Calculated properties

Within r2SCAN, discandium carbide (Sc₂C) [R3̄m] is found to have a ρ of 3.18 g/cm^3, an energy above the lowest-energy combination of other phases of -80 meV per atom, a cohesive energy of the solid of 5.80 eV per atom and a density of states at the Fermi energy of 0.54 per eV per atom.
Within r2SCAN+rVV10, graţianite (Bi₂MnS₄) is found to have a ρ of 6.11 g/cm^3, an energy above the lowest-energy combination of other phases of -1 meV per atom and a cohesive energy of the solid of 3.62 eV per atom.